Task: estimate the rev-vdW-DF2 result for MoN* dissociation to Mo* and N* on the Mo(111) surface.
Answer: d(Mo–N) at the transition state for the bond being cleaved 2.86 Å, magnitude of the imaginary frequency at the transition state in the rigid-slab approximation 201 cm^-1, q_Bader(ads) at the TS -1.16 e and zero-point energy correction to the forward activation energy -0.02 eV

Q: What does rev-vdW-DF2 give for the reaction Mo((CH3)3CN)2(N(CH3)2)2* → Mo((CH3)3CN)(N(CH3)2)2* + (CH3)3CN* on Mo/N-terminated β-Mo2N(001) (remark: the program warned about an electronic state)?
A: The d(Mo–N) at the transition state for the bond being cleaved is 3.48 Å, the magnitude of the imaginary frequency at the transition state in the rigid-slab approximation is 124 cm^-1, the q_Bader(ads) at the TS is -1.51 e and the zero-point energy correction to the forward activation energy is -0.02 eV.